{"compound": "Cs2VOF5", "space_group": "Imm2", "method": "r2SCAN+rVV10", "formation energy [eV per atom]": -3.04}
{"compound": "Bi2O2S", "space_group": "I4/mmm", "method": "r2SCAN+rVV10", "formation energy [eV per atom]": -1.11}
{"compound": "ZnGa3As4", "space_group": "P-43m", "method": "DFT-r2SCAN", "formation energy [eV per atom]": -0.34}
{"compound": "NaCa2Pd2", "space_group": "Immm", "method": "DFT-r2SCAN", "formation energy [eV per atom]": -0.47}
{"compound": "ZrSeS", "space_group": "P3m1", "method": "r2SCAN+D4", "formation energy [eV per atom]": -1.69}
{"compound": "BaMgAs2O7", "space_group": "P-1", "method": "r2SCAN+rVV10", "formation energy [eV per atom]": -2.22}
{"compound": "Na3Y4Ir2I6", "space_group": "Pm", "method": "r2SCAN+rVV10", "formation energy [eV per atom]": -1.24}
{"compound": "LiMgPd", "space_group": "Pnma", "method": "DFT-PBE", "formation energy [eV per atom]": -0.49}
{"compound": "TaI3F6", "space_group": "C2", "method": "r2SCAN+D4", "formation energy [eV per atom]": -2.28}
{"compound": "Sc2BC2", "space_group": "I4/mmm", "method": "DFT-r2SCAN", "formation energy [eV per atom]": -0.69}
{"compound": "Ti2Mo3Si3", "space_group": "Cmcm", "method": "r2SCAN+rVV10", "formation energy [eV per atom]": -0.57}
{"compound": "ScMg4", "space_group": "R-3m", "method": "DFT-r2SCAN", "formation energy [eV per atom]": 0.01}
{"compound": "La2Tl2Te", "space_group": "P6_3/mmc", "method": "r2SCAN+rVV10", "formation energy [eV per atom]": -1.03}
{"compound": "Sr2TeCl2", "space_group": "P-3m1", "method": "r2SCAN+rVV10", "formation energy [eV per atom]": -2.56}
{"compound": "Ti4In2ON", "space_group": "P-3m1", "method": "DFT-r2SCAN", "formation energy [eV per atom]": -1.31}
{"compound": "SrAg4Sb2", "space_group": "R-3m", "method": "DFT-r2SCAN", "formation energy [eV per atom]": -0.36}
{"compound": "LaCI", "space_group": "C2/m", "method": "r2SCAN+rVV10", "formation energy [eV per atom]": -1.10}
{"compound": "MnCoAs2", "space_group": "P-3m1", "method": "DFT-r2SCAN", "formation energy [eV per atom]": -0.34}
{"compound": "Ho2AlGe2", "space_group": "P4/mbm", "method": "DFT-r2SCAN", "formation energy [eV per atom]": -0.80}
{"compound": "AgTeS", "space_group": "Pmn2_1", "method": "DFT-r2SCAN", "formation energy [eV per atom]": -0.04}
{"compound": "Ir3Si", "space_group": "I4/mcm", "method": "DFT-r2SCAN", "formation energy [eV per atom]": -0.40, "observed": "formation enthalpy -36.7 kcal/mol, or -0.398 eV/atom (298 K)"}
{"compound": "Ag2SiF6", "space_group": "Fm-3m", "method": "vdW-DF-cx", "formation energy [eV per atom]": -2.21}
{"compound": "TcFeOsGe", "space_group": "F-43m", "method": "DFT-r2SCAN", "formation energy [eV per atom]": 0.00}
{"compound": "Na2TlYO4", "space_group": "P2/m", "method": "DFT-r2SCAN", "formation energy [eV per atom]": -2.11}
{"compound": "ZrAsBr", "space_group": "Pmmn", "method": "r2SCAN+D4", "formation energy [eV per atom]": -1.25}
{"compound": "Li2ZnAl2O5", "space_group": "Cc", "method": "DFT-PBEsol", "formation energy [eV per atom]": -2.48}
{"compound": "Ge2TeBr2", "space_group": "R-3m", "method": "vdW-DF-cx", "formation energy [eV per atom]": -0.35}
{"compound": "Sr3BiF4", "space_group": "P4/mmm", "method": "DFT-r2SCAN", "formation energy [eV per atom]": -3.44}
{"compound": "LuBeF5", "space_group": "Pnma", "method": "DFT-r2SCAN", "formation energy [eV per atom]": -3.96}
{"compound": "ThZr2GeO8", "space_group": "I-42m", "method": "DFT-r2SCAN", "formation energy [eV per atom]": -3.34}
{"compound": "S2I2", "space_group": "C2", "method": "DFT-r2SCAN", "formation energy [eV per atom]": 0.08}
{"compound": "AgCdBr3", "space_group": "R3c", "method": "DFT-HSE06", "formation energy [eV per atom]": -0.77}